Ti4Si2PbGe (space group Pmmm), 1 + 1 superlattice by DFT (PBE) (remark: doubtful: the cell's symmetry or starting geometry may have kept it from a lower structure) → mean distance from Pb to its 12 nearest neighbours 2.970 Å